Calculated properties

Q: What does r2SCAN+rVV10 give for LiCoGa2 (No. 225) (remark: the magnetic order is undecided)?
A: The maximum local magnetic moment is 0.50 μ_B, the magnetization is 0.00 T, the magnitude of the spin polarisation of the Fermi-level density of states is 0.00 % and the energy by which FM order is favored over the best competing order is -3 meV per magnetic atom.

Task: estimate the r2SCAN meta-GGA result for Sc3Te2Se (No. 166) (remark: the magnetic order is undecided).
Answer: maximum local magnetic moment 0.12 μ_B, magnetization 0.03 T, magnitude of the spin polarisation of the Fermi-level density of states 1 % and energy by which FM order is favored over the best competing order 2 meV per magnetic atom

Q: What does r2SCAN meta-GGA give for Fe3Ga2Sn (No. 187)?
A: The maximum local magnetic moment is 2.42 μ_B, the magnetization is 0.00 T, the magnitude of the spin polarisation of the Fermi-level density of states is 0.00 % and the energy by which FM order is favored over the best competing order is -26 meV per magnetic atom.

Task: estimate the r2SCAN+U result for CuPdO2 (No. 98).
Answer: maximum local magnetic moment 0.65 μ_B, magnetization 0.00 T and energy by which FM order is favored over the best competing order -22 meV per magnetic atom

Q: What does r2SCAN meta-GGA give for Zn2NiTi3O9 (No. 147) (remark: the magnetic order is undecided)?
A: The maximum local magnetic moment is 1.63 μ_B, the magnetization is 0.15 T and the energy by which FM order is favored over the best competing order is 0.0 meV per magnetic atom.

Q: What does r2SCAN+rVV10 give for MnTe5 (No. 65)?
A: The maximum local magnetic moment is 4.21 μ_B, the magnetization is 0.00 T, the magnitude of the spin polarisation of the Fermi-level density of states is 0.00 % and the energy by which FM order is favored over the best competing order is -22 meV per magnetic atom.

Q: What does r2SCAN+U give for Cu2PdO4 (No. 74) (remark: the magnetic order is undecided)?
A: The maximum local magnetic moment is 0.72 μ_B, the magnetization is 0.31 T and the energy by which FM order is favored over the best competing order is 0.0 meV per magnetic atom.

Task: estimate the r2SCAN meta-GGA result for LiNi4O5 (No. 12) (remark: the magnetic order is undecided).
Answer: maximum local magnetic moment 1.60 μ_B, magnetization 0.13 T, magnitude of the spin polarisation of the Fermi-level density of states 75 % and energy by which FM order is favored over the best competing order -110 meV per magnetic atom

Q: What does r2SCAN+U give for NiNb2O6 (No. 14)?
A: The maximum local magnetic moment is 1.70 μ_B, the magnetization is 0.00 T and the energy by which FM order is favored over the best competing order is -4 meV per magnetic atom.

Q: What does r2SCAN+U give for Ca9FeO10 (C2/m) (remark: the magnetic order is undecided)?
A: The maximum local magnetic moment is 3.52 μ_B, the magnetization is 0.17 T and the energy by which FM order is favored over the best competing order is 0.0 meV per magnetic atom.

Task: estimate the r2SCAN+U result for MgNiP2O7 (No. 5).
Answer: maximum local magnetic moment 1.74 μ_B, magnetization 0.00 T and energy by which FM order is favored over the best competing order -2 meV per magnetic atom

Task: estimate the r2SCAN+U result for CuBe4O5 (No. 5) (remark: the magnetic order is undecided).
Answer: maximum local magnetic moment 0.70 μ_B, magnetization 0.15 T and energy by which FM order is favored over the best competing order 0.0 meV per magnetic atom

Q: What does r2SCAN meta-GGA give for Bi3Re3O11 (No. 201)?
A: The maximum local magnetic moment is 0.61 μ_B, the magnetization is 0.00 T, the magnitude of the spin polarisation of the Fermi-level density of states is 13 % and the energy by which FM order is favored over the best competing order is -34 meV per magnetic atom.

Q: What does r2SCAN+D4 give for Nb2V (P-3m1)?
A: The maximum local magnetic moment is 1.36 μ_B, the magnetization is 0.22 T, the magnitude of the spin polarisation of the Fermi-level density of states is 5 % and the energy by which FM order is favored over the best competing order is 48 meV per magnetic atom.

Task: estimate the r2SCAN+D3 result for RhPt2 (No. 164) (remark: the magnetic order is undecided).
Answer: maximum local magnetic moment 1.03 μ_B, magnetization 0.00 T, magnitude of the spin polarisation of the Fermi-level density of states 0.00 % and energy by which FM order is favored over the best competing order -4 meV per magnetic atom

Q: What does r2SCAN+U give for AgFePtO4 (No. 10)?
A: The maximum local magnetic moment is 4.00 μ_B, the magnetization is 0.00 T and the energy by which FM order is favored over the best competing order is -8 meV per magnetic atom.

Q: What does r2SCAN meta-GGA give for TaS2 (P63/mmc) (remark: the magnetic order is undecided)?
A: The maximum local magnetic moment is 0.33 μ_B, the magnetization is 0.14 T, the magnitude of the spin polarisation of the Fermi-level density of states is 55 % and the energy by which FM order is favored over the best competing order is 1 meV per magnetic atom.

Q: What does r2SCAN meta-GGA give for Al2O (No. 225)?
A: The maximum local magnetic moment is 0.51 μ_B, the magnetization is 0.26 T, the magnitude of the spin polarisation of the Fermi-level density of states is 38 % and the energy by which FM order is favored over the best competing order is 10 meV per magnetic atom.

Task: estimate the r2SCAN+U result for LiVO2 (No. 12) (remark: the magnetic order is undecided).
Answer: maximum local magnetic moment 1.48 μ_B and magnetization 0.00 T

Task: estimate the r2SCAN meta-GGA result for Rb4CaP (P4/nmm).
Answer: maximum local magnetic moment 0.04 μ_B, magnetization 0.01 T and magnitude of the spin polarisation of the Fermi-level density of states 1 %

Task: estimate the DFT (PBEsol) result for PaAsSe (No. 129) (remark: the magnetic order is undecided).
Answer: maximum local magnetic moment 0.33 μ_B, magnetization 0.00 T, magnitude of the spin polarisation of the Fermi-level density of states 0.00 % and energy by which FM order is favored over the best competing order -2 meV per magnetic atom

Q: What does r2SCAN meta-GGA give for La2Mn3Cu9P7 (No. 174) (remark: the magnetic order is undecided)?
A: The maximum local magnetic moment is 3.97 μ_B, the magnetization is 0.18 T, the magnitude of the spin polarisation of the Fermi-level density of states is 5 % and the energy by which FM order is favored over the best competing order is -140 meV per magnetic atom.

Task: estimate the r2SCAN+U result for CuMn2P2N5 (No. 36).
Answer: maximum local magnetic moment 3.97 μ_B, magnetization 0.00 T and energy by which FM order is favored over the best competing order -140 meV per magnetic atom

Q: What does r2SCAN meta-GGA give for Fe4GaGeTe3 (P-3m1) (remark: the magnetic order is undecided)?
A: The maximum local magnetic moment is 3.03 μ_B, the magnetization is 0.00 T, the magnitude of the spin polarisation of the Fermi-level density of states is 0.00 % and the energy by which FM order is favored over the best competing order is 0.0 meV per magnetic atom.